DFT results

Q: What does BEEF-vdW on rescaled rev-vdW-DF2 geometries give for subsurface interstitial F under the Mo(111) surface (1.9 F atoms/nm², most stable site up to 2.15 Å deep) (remark: the same calculation in rev-vdW-DF2 missed its lab check on pure metals)?
A: The energy change on inserting one F atom into the solid from gaseous HF with evolution of ½ H2 gas (negative if energy is released) is 3.59 eV and the energy referenced to fluorine adsorbed on the surface is 5.12 eV.

Task: estimate the RPBE on rescaled rev-vdW-DF2 geometries result for subsurface interstitial H under the Al-terminated NiAl(100) surface (1.5 H atoms/nm², most stable site 2.15 to 4.3 Å deep) (remark: the same calculation in rev-vdW-DF2 missed its lab check on pure metals; the clean slab may be magnetic).
Answer: reaction energy ΔE for 1/2 H2(g) → absorbed H (ΔE < 0 exothermic) 0.88 eV

Task: estimate the BEEF-vdW on rescaled rev-vdW-DF2 geometries result for Cl at a subsurface interstitial site of Si-terminated TaSi2(10-12) (Cl coverage of 1.0 atoms/nm², most favorable site at most 2.15 Å beneath the surface) (remark: the same calculation in rev-vdW-DF2 missed its lab check on pure metals; a host atom moved far off its site; metastable, as a structure with a displaced host atom lies over 1 eV lower).
Answer: energy change on inserting one Cl atom into the solid from gaseous HCl with evolution of ½ H2 gas (negative if energy is released) 5.85 eV

Task: estimate the r2SCAN+rVV10 on rescaled rev-vdW-DF2 geometries result for F at a subsurface interstitial site of Si-terminated IrSi(011) (axis convention b < a < c, θ(F) = 1.3 nm⁻², preferred site between 2.15 and 4.3 Å deep) (remark: the same calculation in rev-vdW-DF2 missed its lab check on pure metals; a whole plane shifted sideways, so it may depend on the slab's size).
Answer: energy change on inserting one F atom into the solid from gaseous HF with evolution of ½ H2 gas (negative if energy is released) 2.96 eV and energy referenced to fluorine adsorbed on the surface 4.78 eV